First-principles data

C8H24MnN2Se10Sn4 (I-4, no. 82); r²SCAN+rVV10; hole mass (in the ab plane) 16 m_e; hole mass (along c) 6.7 m_e